C15H15BrO3 (P2_1, #4) / HSE06 / calculated band gap 4.21 eV
C7H7CuINO (P2_12_12_1, #19) / HSE06 / calculated band gap 1.49 eV